Calculated properties

Q: What does r2SCAN give for Cl on O's site in amorphous InGaZnO4 of low density (5.53 g/cm³) (charge -1, as a chloride ion, with two electrons trapped near it, with Cl bonded to Zn at 2.28 Å, In at 2.53 Å, Zn at 2.65 Å, In at 2.86 Å) (remark: a learned potential made the glass; the ion has left its site, so it's more like an interstitial near a neutral vacancy)?
A: The harmonic wavenumber of the highest localised defect vibration (host immobilised) is 334 cm^-1 and the Bader charge on that Cl atom is -0.67 e.

Task: estimate the r2SCAN result for the F_O defect in a-In-Ga-O (In/Ga = 2/1) (charge -1, as a fluoride ion, with two electrons trapped near it, with F bonded to Ga at 1.98 Å, In at 2.26 Å) (remark: a learned potential made the glass; in a larger cell the conduction band may take its electrons).
Answer: harmonic wavenumber of the highest localised defect vibration (host immobilised) 396 cm^-1 and Bader charge on that F atom -0.81 e

Q: What does r2SCAN give for the F_O defect in a-Ga-Zn-O (Ga/Zn = 1/1) (charge -1, as a fluoride ion, with two electrons trapped near it, with F bonded to Ga at 1.85 Å, Zn at 2.20 Å) (remark: a learned potential made the glass)?
A: The harmonic wavenumber of the highest localised defect vibration (host immobilised) is 449 cm^-1 and the Bader charge on that F atom is -0.80 e.

Q: What does r2SCAN give for N on O's site in amorphous In-Ga-Zn oxide (In:Ga:Zn = 1:3:2) (charge -1, as a nitride ion, with N bonded to Ga at 1.91 Å, Zn at 1.91 Å, Ga at 1.94 Å, In at 2.21 Å) (remark: a learned potential made the glass)?
A: The harmonic wavenumber of the highest localised defect vibration (host immobilised) is 690 cm^-1 and the Bader charge on that N atom is -1.59 e.

Q: What does r2SCAN give for the F_O defect in a-In-Zn-O (In/Zn = 5/1) (charge state +1, fluoride ion, F–In bond lengths 2.22, 2.23 and 2.41 Å) (remark: a learned potential made the glass)?
A: The harmonic wavenumber of the highest localised defect vibration (host immobilised) is 326 cm^-1 and the Bader charge on that F atom is -0.81 e.

Q: What does r2SCAN give for O interstitial in amorphous In-Zn-O (In:Zn = 1:2) (charge -2, as an oxide ion, with O bonded to Zn at 1.97 Å, Zn at 1.99 Å, Zn at 2.13 Å, In at 2.20 Å) (remark: a learned potential made the glass)?
A: The harmonic wavenumber of the highest localised defect vibration (host immobilised) is 523 cm^-1 and the Bader charge on that O atom is -1.29 e.

Q: What does r2SCAN give for F_i in a-In-Ga-Zn-O (In:Ga:Zn = 3:1:1) (charge state -1, fluoride ion, F–In bond lengths 2.23, 2.34 and 2.53 Å) (remark: a learned potential made the glass)?
A: The harmonic wavenumber of the highest localised defect vibration (host immobilised) is 297 cm^-1 and the Bader charge on that F atom is -0.80 e.

Task: estimate the r2SCAN result for F on O's site in amorphous In-Ga-Zn oxide (In:Ga:Zn = 2:2:1) (charge +1, as a fluoride ion, with F bonded to Ga at 1.94 Å, Ga at 1.99 Å, In at 2.54 Å) (remark: a learned potential made the glass).
Answer: harmonic wavenumber of the highest localised defect vibration (host immobilised) 416 cm^-1 and Bader charge on that F atom -0.79 e